When MgTa2O6 [P42/mnm] is calculated with r²SCAN, the energy given off on taking up solid Si is 0.78 eV per Si atom and the mass that the first step takes up as Si is 21.6 %.
When Sr2LuNbO6 double perovskite is calculated with r²SCAN, the energy given off on taking up solid Si is 1.26 eV per Si atom and the mass that the first step takes up as Si is 6.1 %.